transition-state theory on PBEsol with r2SCAN+rVV10's prefactor gives a lone Mn ad-atom on Ag(110) (remark: the same calculation in r2SCAN+rVV10 missed its lab check on barriers) a surface-diffusion hop rate per path, lowest-barrier direction, 25 °C of 7.4e+08 s⁻¹, a surface-diffusion hop rate per path, lowest-barrier direction, 100 °C of 3.6e+09 s⁻¹, a surface-diffusion hop rate per path, lowest-barrier direction, 250 °C of 2.1e+10 s⁻¹ and a surface-diffusion hop rate per path, lowest-barrier direction, 400 °C of 5.8e+10 s⁻¹.
HSE06-D3(BJ) on r2SCAN+rVV10 geometries predicts that a bilayer of GaSe-type GaInS2 (S-Ga-In-S from the bottom) on HfSe2 midway between AbC AbbA and AbC BccB stacking (sites lettered from the bottom, anions in capitals, strained to a common lattice) (remark: not checked against measurements) has a dipole potential step (upper vacuum relative to lower vacuum) of -390.0 mV.
HSE06 on r2SCAN geometries predicts that an O atom (neighbours Ga at 1.94 Å (which has 4 O), Zn at 2.01 Å (4 O), Zn at 2.04 Å (4 O), Ga at 2.14 Å (4 O); 2.61 Å from the defect) at an O vacancy (charge 0; the missing O was bonded to 3 Ga; nearest metals Ga at 1.6 Å, Ga at 1.7 Å, Ga at 2.4 Å, Zn at 3.0 Å and Zn at 3.4 Å) in amorphous Ga-Zn oxide (Ga:Zn = 1:1) (remark: such values missed their lab check; a learned potential made the glass) has a ¹⁷O C_Q of 1.57 MHz and an electric-field-gradient (EFG) asymmetry η of 0.30.
RPBE//r2SCAN+rVV10 predicts that the reaction H(surface) + HBr(g) → Br(surface) + H2(g) on H-covered 4H-SiC(0001) face (H:Si = 1:1 in the top layer) after 6.1 H per nm² are replaced by Br (0.98 nm² cell) (remark: r2SCAN+rVV10 missed its lab check on metals; on the hexagonally stacked one of this polytype's two terraces) has a mean ΔE_rxn from zero up to this coverage of -0.29 eV and a mean ΔE_rxn from 3.1 nm⁻² up to this coverage of -0.03 eV.
harmonic transition-state theory on RPBE//rev-vdW-DF2 predicts that the decomposition of AlI3* to AlI2* + I* over aluminum-terminated Al3Ta(110) with preadsorbed tantalum (17.9 atoms/nm²) (1.4 nm² cell) (remark: may be too fast, as any rise to the separated fragments isn't counted; further bonds break past the saddle) has a log10 of the reaction probability per gas-surface collision at 300 °C of 0.0.
r2SCAN+rVV10 predicts that the etch step (*O)3SiF + HCl(g) + NH3(g) → (*O)2SiClF + *OH + NH3(g) (HCl breaking the Si-O back bond, with NH3 as the proton's relay) on amorphous SiO2 with 4.1 OH per nm² (at the Si that starts bonded to F at 1.58, O at 1.60, O at 1.61 and O at 1.63 Å, whose 1.63 Å bond breaks, 1.45 nm² cell) (remark: not checked against measurements; a proton is already shared or passed in the adsorbed state; one patch of a glass that a learned potential made; one site of one small amorphous model; the reference surface relaxed to a lower form; the surface is metastable, as it has a lower form) has a coadsorption energy E_coads of both reactant molecules (negative = bound) of -1.74 eV.
PBEsol at r2SCAN's lattice predicts that a silicon vacancy next to phosphorus incorporated on the silicon sublattice in ZrSiO4 (zirconium orthosilicate) (I41/amd) (charge -3, Cs symmetry) has a ⟨d(P–O)⟩ over 4 O neighbors of the defect P of 1.546 Å.
RPBE on r2SCAN geometries predicts that dissolved Mn in HfB2 (hafnium diboride) (P6/mmm) (rich limits set by the pure elements or spontaneous vacancies, ignoring other compounds) (remark: the same calculation in r2SCAN missed its lab check; may not be converged with the cell's size; this route is in doubt) has a Hf-rich equilibrium activation enthalpy of diffusion via V_Hf, with its most stable site as the zero of energy of 9.49 eV and an equilibrium activation energy for diffusion by the Hf vacancy mechanism, relative to its most stable site (B-rich limit) of 6.55 eV.
r2SCAN+rVV10 predicts that one triplet O2 molecule in amorphous GeO2 (at one cell's bottleneck, in a ring of 11 Ge and 11 O atoms, centred 1.84 Å from the nearest atom of the undisturbed glass, closest contact O to O 2.43 Å) (remark: not checked against measurements; a learned potential made the glass; the search can miss sites where the gas takes an electron or reacts; the barrier is only a lower bound for its path) has a percolation barrier for permeation through the glass, measured from the free gas of 0.98 eV, a diffusion barrier (highest point on the lowest-barrier path through the glass, relative to the lowest-energy site) of 1.28 eV and a zero-point energy (ZPE) correction to the energy barrier for permeation of 0.04 eV.
HSE06 ΔSCF gives a Si atom (bonded to 1 H at 1.48 Å and 3 O at 1.62 to 1.64 Å; bonded to the added H; 0.8 Å into the amorphous SiO2 from the interface) at an O vacancy with added H (charge +1; 0.1 Å into the amorphous SiO2 from the interface) in a stack of bilayer model 2 of a-SiO2 on top of a-InGaZnO4 (remark: atoms' shifts narrowly missed their lab check; one small model of the interface; includes a wider rearrangement of the stack; the frozen core made Si's shifts 12% too large in test molecules) a Si 2p core-electron binding energy shift (ΔCEBE), zeroed at the interior average of the amorphous SiO2 film without the defect of -0.60 eV.
r2SCAN+rVV10 predicts that a nonpolar o-phase (Pbcn) Hf0.5Zr0.5O2 (101) film with 8 layers of metal ions and vacuum on both sides (indexed on a 4.9 × 5.7 × 5.2 Å cell, Hf and Zr in alternate planes, with 2 H2O taken up on each face per 41 Å² cell) (remark: not checked against measurements; it may have no barrier to the lower form; sensitive to the arrangement of H; only metastable) has an eff. coordination no., cation layer 7 from the higher-vacuum-level side of 6.0 and an eff. coordination no., cation layer 8 from the higher-vacuum-level side of 5.3.
DD-PBE0 on HSE06 geometries gives strontium incorporated on the hafnium sublattice next to nitrogen incorporated on the oxygen sublattice in baddeleyite-type hafnia (charge +2, spin 1/2, on the O site with 3 Hf at a mean 2.08 Å, about C1 symmetry, nucleus: Hf with 7 O at 2.05 to 2.25 Å and 1 N at 2.91 Å, 2.91 Å from the atom with the most spin) (remark: the isotropic part lacks core polarization) a ¹⁷⁷Hf Fermi contact hyperfine interaction of 20.9 MHz and a ¹⁷⁷Hf dipolar HFC A_dip (A∥ = A_iso + 2A_dip) of 1.58 MHz.
B3LYP-D4/C-PCM predicts that the first transition state in the aqueous cleavage of the Ge-Ge bond of Ge(GeH3)(OH)F-GeH3 (a cluster model of germanium) by HF (3 further explicit waters, etchant at 1 mol/L, associative path; at this point: Ge-F forms and H transfer) has an internuclear distance of the scissile Ge–Ge bond to the leaving group of 2.443 Å, an imaginary frequency (absolute value) of 127 cm^-1, a forming Ge–F bond distance of 2.438 Å and an angle of the bond being formed to the leaving-group bond of 79 degrees.
harmonic transition-state theory on r2SCAN+rVV10//rev-vdW-DF2 predicts that the reaction HCOOH* → HCO* + OH* on Ir(211) precovered with 1.6 hfac per nm² (1.82 nm² cell, hfac: hexafluoroacetylacetonate) (remark: the same calculation in rev-vdW-DF2 missed its lab check on clean surfaces' barriers; the barrier may be too high, as the path starts above the reactants' lowest state; any barrier to entering the layer is left out) has a log10 of the reactive uptake coefficient at 300 °C, excluding site blocking by the layer of 0.0.
r2SCAN+rVV10//rev-vdW-DF2 gives SiCl4 adsorbed on Ni-terminated δ-Ni2Si(100) (axes b < a < c) precovered with 5.7 CO per nm² (1.05 nm² cell) (remark: the same calculation in rev-vdW-DF2 missed its lab check on clean surfaces) a ΔE_ads (negative for stable adsorption) of -0.60 eV.
ωB97M-V//ωB97X-D3(BJ) predicts that the gas-phase dissociative electron attachment e⁻ + WOCl4(thf) → WOCl3(thf)⁻ + Cl (thf: tetrahydrofuran) (remark: not checked against measurements; far from the other functionals; a ground state's spin is unsure) has a thermodynamic threshold (T = 0 K) of 0.75 eV.
rev-vdW-DF2//r2SCAN+rVV10 predicts that the etch step (*N)Si(OH)3 + H2O(g) → *NH + Si(OH)4(g) (H2O breaking the last Si-N back bond, with a neighbouring group of the surface as the proton's relay; once the site has reacted with 2 H2O) on a-Si3N4 with 4.3 NH2/nm² and 4.3 NH/nm² (at the Si that starts bonded to O at 1.62, O at 1.64, O at 1.64 and N at 1.75 Å, whose 1.75 Å bond breaks, 1.16 nm² cell) (remark: not checked against measurements; one patch of a glass that a learned potential made; one site of one small amorphous model; the surface is metastable, as it has a lower form) has a binding energy of the reactant to the surface (negative if bound) of -0.55 eV.
r2SCAN+rVV10//rev-vdW-DF2 predicts that CH2CH2OH(ad) on a Ru(0001) slab preloaded with 2.5 acac ligands per nm² (1.59 nm² cell, acac: acetylacetonate) (remark: the same calculation in rev-vdW-DF2 missed its lab check on clean surfaces; the clean surface's cell may differ in width) has an E_ads − E_ads(clean surface), positive if weaker of 0.63 eV.
rev-vdW-DF2 predicts that atomic Cl adsorbed on Al/Rh-terminated RhAl(110) precovered with 7.9 P per nm² (1.01 nm² cell) (remark: the layer has a lower arrangement that the search missed; the search may have missed a lower arrangement of the layer) has a q_ads (Bader) of -0.78 e, a change in surface work function after adsorption of 0.32 eV and a highest harmonic vibrational frequency of the adsorbate of 270 cm^-1.
HSE06+rVV10 on r2SCAN+rVV10 geometries gives single V atom on freestanding GaS monolayer with one S vacancy in the top S layer (where it lands from above, in a periodic sheet of 63 atoms) a HOMO level, with the atom-side vacuum level as zero of -5.35 eV and a lowest unoccupied eigenvalue aligned to the electrostatic vacuum potential on the atom's side of -3.79 eV.
PBEsol gives randomly placed Ag atoms on Mo sites in Mo (molybdenum) (Im-3m) (6.0 per 100 lattice sites) a N(E_F) of 0.62 states/(eV atom).
r²SCAN gives lead incorporated on the hafnium sublattice in hafnon (hafnium orthosilicate) (remark: this charge state isn't settled) a nearest-neighbor Pb-O distance (charge state +1) of 2.13 Å and a Pb displacement from the ideal lattice site, charge state +1 of 0.07 Å.
harmonic transition-state theory on r2SCAN+rVV10//rev-vdW-DF2 predicts that the formation of NiCl* and Cl* from NiCl2* on the Al/Ni-terminated NiAl(110) slab with CH3CH(CH2)CH3 preadsorbed at a surface density of 3.2 nm⁻² (0.94 nm² cell) (remark: the same calculation in rev-vdW-DF2 missed its lab check on clean surfaces' barriers; it may split as it lands) has a log10 of the forward rate constant in s⁻¹ at 200 °C of 9.8, a log10 of the forward rate constant in s⁻¹ at 300 °C of 10.4 and a log10 of the forward rate constant in s⁻¹ at 400 °C of 10.8.
r2SCAN+rVV10 predicts that the clean hexagonal La2O3(0001) surface after substitution of 7.5 O nm⁻² by 2 F each (1.20 nm² cell) (remark: a rebuilt layer, which a real surface needn't reach; from a provisional projection) has a pre-modification mean ICOHP of the back bonds to O that survive, at surface La that becomes bonded to 3 added F of -3.70 eV and a final-state average ICOHP of the unbroken back bonds to O of surface La atoms having 3 added F neighbours of -3.67 eV.